We ran DFT-r2SCAN on the Si_Mo-N_i pair in Mo (molybdenum) in Im-3m (pair at 2.72 Å in a cell of 108 lattice sites, no bridging host atoms, 5 Mo in the first shell of N) and found that its V_rel(pair) − ΣV_rel(isolated defects) is 1.6 Å^3, its largest shift in position of any host atom is 0.33 Å, its QTAIM atomic charge q(Si) is -0.44 e, its closest Si-Mo contact is 2.60 Å, its distance of the silicon atom from its nominal lattice position is 0.24 Å and its QTAIM atomic charge q(N) is -1.45 e.